Computed values

Formula; Symmetry; System; Theory; Remark; Result
In7As5Sb2; Immm, #71; -; r2SCAN; -; "cell parameter a 4.068 Å; unit cell dimension b 5.812 Å; c 28.98 Å"
(100) LaCu2GaSn surface; P4/nmm, #129; 6.6 Å thick; HISS; -; DOS near E_F (about ±0.2 eV) 0.601 states/eV per atom
(001) CsBF4 surface; Pnma, #62; 11.5 Å thick; HSE06; -; E_vac − E_CBM 0.73 eV
AsOF; Cc; Si substituting for As, 1 in 12; HLE17; -; total magnetization of the cell 1.001 Bohr magnetons
hexagonal ZrO; P-62m, #189; K_Zr (6-fold site), substituted fraction x = 1/18; r2SCAN; -; "cell parameter a 5.345 Å; c 3.173 Å; mean dopant-site bond length (CN = 6) 2.414 Å; ΔV_atom/V_atom 1.677 %"
(11-20) PbSb2O6-type MnSb2O6 surface; -; 7.8 Å thick; HSE06; -; IP 7.16 eV
MnGa12; Im-3, #204; Fe_Mn, substituted fraction x = 1/4; PBEsol; doubtful; "DOS near E_F (about ±0.4 eV) 0.343 states/eV per atom; total magnetization of the cell 0.069 Bohr magnetons; highest spin magnetic moment among all atomic sites 1.888 Bohr magnetons"
PtAg3Zn4; P4/mmm; -; PET-OMat-S (machine-learned potential); doubtful: it relaxed to a cell whose proportions differ from the given one's by over 8%; "C44 42.53 GPa; Poisson's ratio (Hill) 0.367; polycrystalline longitudinal sound velocity 3.665 km/s; polycrystalline transverse sound velocity 1.678 km/s; θ_D from elastic constants 224.2 K"
TaSiTe; P4/nmm, #129; -; r²SCAN+D3(BJ); -; DOS near E_F (about ±0.2 eV) 0.389 states/eV per atom
Sr2AuIn3; Cm; (010) surface, 7.3 Å film; PBEsol+D3(BJ); -; DOS near E_F (about ±0.2 eV) 0.705 states/eV per atom
(110) CuBi3O6 surface; P2/m, #10; 9.5 Å thick; HSEsol; -; calculated direct gap E_g,dir 1.342 eV
(010) Mn2Fe2Co surface; Fmmm, #69; 7.9 Å thick; r2SCAN; -; "DOS near E_F (about ±0.2 eV) 0.745 states/eV per atom; degree of spin polarisation around E_F -58.62 %; highest spin magnetic moment among all atomic sites 4.079 Bohr magnetons"
Zr9Mo4O3; P63/mmc; Ta substituting for Zr (14-fold site), 1 in 18; r2SCAN; -; substitution energy E_sub 0.75 eV
Ta2W2Se7Te; Pm, #6; Nb_Ta (next to 5 Se and 1 Te), substituted fraction x = 1/4; LDA; doubtful: it includes the strain energy of another functional's geometry; substitution energy E_sub -0.19 eV
RhSn4; Ccce; (010) surface, 11.5 Å film; PBEsol; -; workfunction 4.22 eV
(110) zircon-type YbVO4 surface; -; 9.9 Å thick; PBEsol; doubtful; γ_surf 0.74 J m-2
Ge2BiGaTe5; R3m, #160; V_Ge⁰ (site 2 of 2), supercell of 36 atoms; r²SCAN+rVV10; -; "mean outward relaxation of the nearest neighbours around the defect 0.006 Å; displacement d_max of the most displaced host atom 0.388 Å"
Rb2SrSn2Se4; C2/m, #12; P_Se (7-fold site), substituted fraction x = 1/12; r2SCAN; -; "cell parameter a 18.08 Å; unit cell dimension b 4.196 Å; c 8.838 Å; average distance from the dopant atom to the nearest neighboring atom 2.427 Å; ΔV_atom/V_atom -1.478 %"
(11-20) HoTlSe2 surface; R-3m, #166; 4.1 Å thick; MGGAC; -; net magnetization 1.00 μB/atom
(11-20) BaRhO6I surface; P312, #149; 10.5 Å thick; mBEEF; -; IP 5.84 eV
CdMn2Br6; P-31m; sheet, 2 layers; r²SCAN+rVV10; doubtful; harmonic mean of the directional hole effective masses 0.994 m₀
(010) K2BF6 surface; Cm, #8; 5.2 Å thick; r²SCAN+rVV10; -; DOS near E_F (about ±0.2 eV) 0.619 states/eV per atom
Hf2Co2Zn; Immm, #71; -; r2SCAN; -; DOS near E_F (about ±0.4 eV) 0.786 states/eV per atom
Ba2ZnAgPb2; C2/m, #12; -; SevenNet-l3i5 (machine-learned potential); -; bulk modulus B 33 GPa